{"formula": "TlLa2NpO8", "sg": "P2/m", "xc": "r²SCAN", "VB1–VB2 splitting [eV]": 0.22}